Q: What does transition-state theory on rev-vdW-DF2//r2SCAN+rVV10 give for the reaction GeH3* → GeH2* + H* (decomposition of an adsorbed fragment; the group's H moves to a surface Si atom that is bonded to its site, and its Ge atom bonds to a surface Si atom that is bonded to its site) at neighbouring atoms of two dimers in one row (Si-GeH3 and Si-H) on otherwise clean Si(001)-2×1 (2.36 nm² cell) (remark: r2SCAN+rVV10 missed its lab check on barriers; a state with two lone dangling bonds may have a lower, spin-polarized form; the path was followed in a higher electronic state)?
A: The log10(k/s⁻¹) at 400 °C is 10.4, the log10(k/s⁻¹) at 600 °C is 10.8, the log10(k/s⁻¹) at 800 °C is 11.1 and the log10(k/s⁻¹) at 1000 °C is 11.2.

Task: estimate the transition-state theory on ωB97M-V//r2SCAN+rVV10 with a CCSD(T) cluster correction result for the reaction O-Mo(NMe2)3* → O-Mo(NMe2)(NMeCH2)* + HNMe2 (hydrogen transfer between ligands; following O-H* + Mo(NMe2)4 → O-Mo(NMe2)3* + HNMe2; the grafted Mo is bonded to one O of the surface) on alpha-cristobalite SiO2 (101) surface, single silanol coverage 4.9 /nm² (1.63 nm² surface cell) (remark: not checked against measurements; a spin crossing wasn't calculated).
Answer: log10(k/s⁻¹) at 100 °C -6.6, log10(k/s⁻¹) at 200 °C -2.6, log10(k/s⁻¹) at 300 °C 0.0 and log10(k/s⁻¹) at 400 °C 1.8